Computed values

[Boltzmann equation in r2SCAN] Lu6WO12 (R-3, No. 148): relative coherence contribution to the lattice thermal conductivity at 300 K (BTE, r2SCAN) = 11.49 %, lattice thermal conductivity anisotropy ratio κ_max/κ_min at 300 K (BTE, r2SCAN) = 1.31, minimum over directions of the lattice thermal conductivity κl at 300 K from r2SCAN Boltzmann transport = 3.72 W/(m K), mean fractional phonon linewidth at T = 300 K from r²SCAN Boltzmann transport calculations = 2.46 %, directionally averaged lattice contribution to the thermal conductivity at 300 K (DFT, r2SCAN) = 4.1 W/(m K)
[PBEsol] ScMoBC (Cmcm, No. 63): cell volume per atom = 11.2 Å³ per atom